DFT results

When Ni at the Rh position in a sheet of RhSbS3 (1-in-8 replacement) is calculated with PBEsol (remark: doubtful: the moment doesn't fit the electron count, so bands are partly filled on this k-mesh), the net magnetic moment of the simulation cell (spin only) is 1.5 μ_B and the max. atomic spin moment ms is 0.906 μ_B.
When Fe at the Hg position in cubic HgTe (mercury telluride) [F-43m, No. 216] (1-in-16 replacement) is calculated with LDA (remark: doubtful: the moment doesn't fit the electron count, so bands are partly filled on this k-mesh), the net magnetic moment of the simulation cell (spin only) is 4.25 μ_B and the max. atomic spin moment ms is 3.348 μ_B.
When Ag at the Si position in epsilon-cobalt monosilicide (1-in-16 replacement) is calculated with r2SCAN (remark: doubtful: the moment doesn't fit the electron count, so bands are partly filled on this k-mesh), the net magnetic moment of the simulation cell (spin only) is 4.555 μ_B and the max. atomic spin moment ms is 0.614 μ_B.
We ran r2SCAN on a neutral S-on-Ag antisite in KMgAgS2 [P2/c] (40-atom cell) and found that its net magnetic moment of the simulation cell (spin only) is 1 μ_B and its max. atomic spin moment ms is 0.248 μ_B.